With hybrid DFT (HSE06), we obtain for PbSbSe2I (C2/m) (at p = 4.5 GPa) a calculated energy band gap of 1.23 eV.
Calculations on MgMnRu2 (R-3m) with hybrid DFT (HSE06) yield an electronic DOS in a window of about ±0.4 eV centered on the Fermi energy of 0.625 states/eV per atom, a spin polarization P close to the Fermi level of -25.55 % and a maximum site-projected spin moment of 3.780 μ_B.
Calculations on FeAu5Ag2 (I4/mmm) with DFT-LDA yield a net spin moment of 0.40 μ_B/atom.
With PBEsol+DMFT, we obtain for Mn2S3 (R-3c) a largest long-lived d-shell local moment in the paramagnetic state of 2.126 μ_B and a largest unscreened (instantaneous) d-shell local moment of 2.691 μ_B.
With MACE-MPA-0 (machine-learned potential), we obtain for YSc4N5 (R-3m) (remark: without LO-TO splitting) a highest phonon wavenumber at q = 0 (without LO–TO splitting) of 628 1/cm.
With DFT (r2SCAN), we obtain for V2WN3 (P3) (+2% biaxial strain in the (0001) plane) a lattice constant a of 5.088 angstrom, a cell parameter along the c axis of 5.407 angstrom, a ρ_calc of 8.979 g/cm3, a mean nearest-neighbor separation of 1.994 angstrom, a shortest V nearest-neighbour distance of 1.935 angstrom and a longest V–X distance (X = first-shell neighbor) of 2.089 angstrom.
Calculations on MgNi2Al (P63/mmc) with EAM (force field) yield a compression modulus of 102 GPa.
With hybrid DFT (HSE06), we obtain for CrNiF6 (R-3) (biaxially strained by -3% in the (0001) plane) an ε_zz (z normal to the (0001) plane) of 1.660 %.
Calculations on Ca4Ni4Al (C2/m) (biaxially strained by +0.75% in the (010) plane) with DFT (r2SCAN) yield a longest Ni–X distance (X = first-shell neighbor) of 2.635 angstrom and an ε_zz (z normal to the (010) plane) of -0.472 %.
With DD-r2SCANH, we obtain for V2MoO8 (Cmm2) (+1.5% uniaxial deformation along [100], cell otherwise fixed) a calculated minimum vertical band gap of 2.722 eV.
With DFT (r2SCAN), we obtain for Ru2Mo2Si3Ge (P4mm) an atomic volume of 13.4 A^3/atom.
With DFT (PBEsol), we obtain for RbNaPb2P2 (P3m1) a Debye temperature derived from elastic moduli of 173.6 K.